DFT results

Within r2SCAN, the BaNiSi2(110) surface (space group Cmcm) (no spin) is found to have a work function of 2.09 eV. lithium zinc chloride (Li2ZnCl4) (space group I-42m) was studied in r2SCAN, where its hole self-trapping energy equals 0.92 eV and its depth of the self-trapped hole's level equals 2.64 eV. Gd2SnI2 (space group P-3m1) was studied in HSE06+D3, where its magnetic moment equals 0.00 μB/atom. Within PBE-D3, the system with formula SiCl4 is found to have a lattice energy of 47.9 kJ/mol and a density of 1.95 g/cm³.